First-principles data

[revPBE] EuLi2GeS4 (I-42m): spin contribution to the Eu magnetic moment = 6.85 Bohr magnetons